DFT results

| Compound | Space group | Functional | Formation energy [eV atom⁻¹] |
|---|---|---|---|
| MnPdGa<sub>4</sub> | I4/mmm | r²SCAN | -0.2 |
| Ga2Mn3Y | P6/mmm | r²SCAN | -0.4 |